Formula, Symmetry, Case, Method, Result
In2Au2Sn3, I4mm, -, MS-B86bl, density of states within about 0.4 eV of the Fermi energy 0.400 states/eV per atom
TiPdAl, P63/mmc, "neutral Ti-on-Pd antisite, 36-atom cell", DFT-HSE06, density of states within about 0.4 eV of the Fermi energy 0.473 states/eV per atom
AgF₁₂Nb₂, -, atomically thin sheet, DFT-HSE06, calculated widest gap in the density of states around E_F 4.699 eV; calculated energy of the lowest unoccupied state relative to the highest occupied state 0.000 eV
MnFe6Ge, P-6m2, "neutral Ge-on-Fe antisite (site 2 of 2), 24-atom cell", PBEsol+DMFT, long-time d-shell moment in the paramagnet (maximum over sites) 3.368 μ_B; largest instantaneous d-shell moment m_inst 3.583 μ_B